ordered Hg0.5Zn0.5S in Pmn21 was studied in r²SCAN (remark: without LO-TO splitting), where its highest phonon wavenumber at q = 0 (without LO–TO splitting) equals 319 1/cm.

VW3 in P4/mmm was studied in PBEsol (remark: without LO-TO splitting), where its highest phonon wavenumber at q = 0 (without LO–TO splitting) equals 294 1/cm.

BeZnGe2As4 in I-4 (uniaxially strained by -1% along [110]) was studied in PBEsol (remark: without LO-TO splitting), where its highest phonon wavenumber at q = 0 (without LO–TO splitting) equals 523 1/cm.

Within MACE-MPA-0 (machine-learned potential), Zr4CN3 in Pm (remark: without LO-TO splitting) is found to have a highest phonon wavenumber at q = 0 (without LO–TO splitting) of 594 1/cm.

SrMgCu2Ag2 in P-3m1 (on the lattice of SrMgCu2Zn2) was studied in PET-OMAD-S (machine-learned potential) (remark: without LO-TO splitting), where its highest phonon wavenumber at q = 0 (without LO–TO splitting) equals 241 1/cm.

Within r²SCAN, vacancy-ordered double perovskite Cs2SnBr6 in Fm-3m (remark: without LO-TO splitting) is found to have a highest phonon wavenumber at q = 0 (without LO–TO splitting) of 207 1/cm. As measured, it has a highest zone-centre phonon of 222 cm⁻¹ (298 K, nu3 (t1u) mode).

Within BEEF-vdW, CdHg5Te6 in P3m1 (remark: without LO-TO splitting) is found to have a highest phonon wavenumber at q = 0 (without LO–TO splitting) of 134 1/cm.

Ba2SrH3O3Br3 in R3 (+2% strain along the [11-20] axis, no transverse cell relaxation) was studied in r²SCAN (remark: without LO-TO splitting), where its highest phonon wavenumber at q = 0 (without LO–TO splitting) equals 3734 1/cm.